Simulation summary

Within PBE, the (101̄0) surface of wurtzite GaP (13.4 Å thick) is found to have a surface energy of 0.6 J/m2. Experiment gives GaP (F-43m) a surface energy of 0.94 J/m² ((110) face, fracture energy, fracture experiments).
Within PBEsol, the (001) surface of β-MnO₂ [P4₂/mnm, tetragonal] (7.1 Å thick) (remark: not the ground state) is found to have a surface energy of 2.0 J/m2.
The (010) surface of orthorhombic Si₃CSn₂ [Imm2, orthorhombic] (11.8 Å thick) was studied in PBEsol, where its surface energy equals 1.1 J/m2.
The (112̄0) surface of rhombohedral Pb₂SSe [R3̄m, rhombohedral] (6.4 Å thick) was studied in CHGNet 0.3.0 (machine-learned potential), where its surface energy equals 0.2 J/m2.